First-principles data

With r2SCAN on r2SCAN+rVV10 geometries, we obtain for the reaction Si-O + H2 → Si-H + H-O of one molecule with one Si-O bond in amorphous SiOₓ with x = 1.75 (modelled as Si40O70) (at one 1.62 Å bond picked as typical, with the attacked Si bonded to 4 O, and the leaving O to 2 Si at an angle of 125° to the bond) (remark: not checked against measurements; the glass is a bond-switching model) an energy of the molecular precursor state relative to the gas-phase molecule plus the empty glass of 0.50 eV.
Calculations on the reaction Zn-O + H2 → Zn-H + H-O of one molecule with one Zn-O bond in InGaZnO₄ in the amorphous state (at a single typical bond 1.99 Å long, where the attacked zinc has 4 Zn–O bonds and the leaving oxygen has 3 O–Zn and 1 O–In bonds, the reacting one at 107°, 108° and 126° to the others) with r2SCAN on r2SCAN+rVV10 geometries (remark: not checked against measurements; a learned potential made the glass; the search is unsure in glasses with a metal) yield an energy of the molecular precursor state relative to the gas-phase molecule plus the empty glass of 0.88 eV.